Simulation summary

1. OH-terminated amorphous Al2O3 (7.2 OH nm⁻²), reaction C6H6O3P* + H* → C6H6 + HO3P* at a full inhibitor layer of phenylphosphonic acid (bound by PhPO3H2 + OH* → PC6H6O3* + H2O; 3.6 per nm²), 1.11 nm² cell: transition-state theory on rev-vdW-DF2//r2SCAN+rVV10 (remark: r2SCAN+rVV10 missed its lab check on layers' densities and losses; a higher saddle may lie on the way; one patch of a glass that a learned potential made; the slab has a lower form) Arrhenius activation energy of the forward reaction at 250 °C 2.48 eV, log10 k_fwd (k_fwd in s⁻¹) at 250 °C -10.7, log10 of the reverse rate constant in s⁻¹ at 250 °C -14.9
2. amorphous HfO2 with 6.7 OH per nm², reaction C5HF6O2* + H* → Hhfac at a full inhibitor layer of hexafluoroacetylacetone (enol) (bound by Hhfac + OH* → C5HO2F6* + H2O; 2.5 per nm²), 1.19 nm² cell: transition-state theory on optB88-vdW//r2SCAN+rVV10 (remark: r2SCAN+rVV10 missed its lab check on layers' densities and losses; one patch of a glass that a learned potential made) Arrhenius activation energy of the forward reaction at 250 °C 1.59 eV, log10 k_fwd (k_fwd in s⁻¹) at 250 °C -2.0, log10 of the reverse rate constant in s⁻¹ at 250 °C 12.8, −k_B d ln k_des/d(1/T) of the gaseous product at 250 °C 0.74 eV, log10 of the desorption rate constant of the gaseous product in s⁻¹ at 250 °C 11.8